Calculated properties

orthorhombic Nb₂WCN₂ [No. 38], +4.5% shear, axes [010] and [001]; rev-vdW-DF2; theoretical bandgap: 0.0 eV